First-principles data

crystal, space group, theory, result
ThPu2N4, Cmcm, r²SCAN, electric field gradient (EFG) Vzz at thorium nuclei -36.4 ×10²¹ V/m²; ηQ(Th) 0.39; unsigned quadrupole coupling constant (QCC) of Th 2735 MHz; highest pure quadrupole resonance frequency of thorium 797 MHz
Y₂CoZnC, "P4/mmm, #123", r²SCAN, electric field gradient (EFG) Vzz at yttrium nuclei -14.7 ×10²¹ V/m²; ηQ(Y) 0.35; electric field gradient (EFG) Vzz at cobalt nuclei -8.44 ×10²¹ V/m²; ηQ(Co) 0.00; unsigned quadrupole coupling constant (QCC) of Co 85.7 MHz; highest pure quadrupole resonance frequency of cobalt 18.4 MHz
VW₂Mo₂, "R3̄m, #166", r²SCAN, electric field gradient (EFG) Vzz at molybdenum nuclei -0.32 ×10²¹ V/m²; ηQ(Mo) 0.00; unsigned quadrupole coupling constant (QCC) of Mo 0.170 MHz; highest pure quadrupole resonance frequency of molybdenum 0.051 MHz
ScPtCu2, I4/mmm, r²SCAN, electric field gradient (EFG) Vzz at scandium nuclei 2.21 ×10²¹ V/m²; ηQ(Sc) 0.00; unsigned quadrupole coupling constant (QCC) of Sc 11.8 MHz; highest pure quadrupole resonance frequency of scandium 2.52 MHz; electric field gradient (EFG) Vzz at copper nuclei -1.34 ×10²¹ V/m²; ηQ(Cu) 0.00
Fr₂ZnPb, "Cmcm, #63", r²SCAN, electric field gradient (EFG) Vzz at lead nuclei 6.65 ×10²¹ V/m²; ηQ(Pb) 0.42
GdYZn₂As₂O₂, "P4mm, #99", r²SCAN, electric field gradient (EFG) Vzz at zinc nuclei -0.84 ×10²¹ V/m²; ηQ(Zn) 0.31; unsigned quadrupole coupling constant (QCC) of Zn 2.49 MHz; highest pure quadrupole resonance frequency of zinc 0.733 MHz; electric field gradient (EFG) Vzz at oxygen nuclei 0.50 ×10²¹ V/m²; ηQ(O) 0.46
Fe₃AuN, "Pm3̄m, #221", r²SCAN, electric field gradient (EFG) Vzz at iron nuclei -2.08 ×10²¹ V/m²; ηQ(Fe) 0.00; electric field gradient (EFG) Vzz at gold nuclei 0.00 ×10²¹ V/m²; electric field gradient (EFG) Vzz at nitrogen nuclei 0.00 ×10²¹ V/m²
YNi₄Ge₂, "P4₂/mnm, #136", r²SCAN, electric field gradient (EFG) Vzz at yttrium nuclei -2.01 ×10²¹ V/m²; ηQ(Y) 0.05; electric field gradient (EFG) Vzz at nickel nuclei -0.84 ×10²¹ V/m²; ηQ(Ni) 0.40; unsigned quadrupole coupling constant (QCC) of Ni 3.31 MHz; highest pure quadrupole resonance frequency of nickel 1.70 MHz